compound  system  method  remark  result
non-crystalline SiO2 with 4.1 surface OH groups per square nanometer  reaction [C2H2N3]* + Hf(NMe2)4 → NMe2* + [C2H2N3]Hf(NMe2)3 (Hf(NMe2)4 = tetrakis(dimethylamido)hafnium) at a full inhibitor layer of 1,2,4-triazole (bound by triazole + OH* → C2H2N3* + H2O; 3.4 per nm²), less one molecule per cell,, lateral cell area: 1.45 nm²  r2SCAN+rVV10  one patch of a glass that a learned potential made; the slab has a lower form  Bader charge of the reacting Si atom at the transition state 3.28 e; Bader charge of the reacting Hf atom at the transition state 2.44 e
amorphous Si3N4 surface with 4.3 NH2 nm⁻² and 4.3 NH nm⁻²  reaction C6H4N3* + H2O → benzotriazole + OH* at a full inhibitor layer of benzotriazole (bound by benzotriazole + NH2* → C6H4N3* + NH3; 3.4 per nm²), lateral cell area: 1.16 nm²  r2SCAN+rVV10  one patch of a glass that a learned potential made; the saddle covers only part of the step; the slab has a lower form; the top comes before the co-reactant splits  Bader charge of the reacting Si atom at the transition state 3.17 e; Bader charge of the reacting O atom at the transition state -1.24 e; Bader charge of the reacting H atom at the transition state 0.60 e
otherwise H-covered 4H-SiC(000-1) with bilayer steps  reaction N2(g) → N2* (addition to dangling bonds; one N atom bonds to each site) at an atom of a step's edge and the lower terrace's nearest (bare Si and bare C), 2.62 nm² cell  r2SCAN+rVV10  -  Bader charge of the reacting Si atom at the transition state 2.78 e; Bader charge of the reacting C atom at the transition state -2.81 e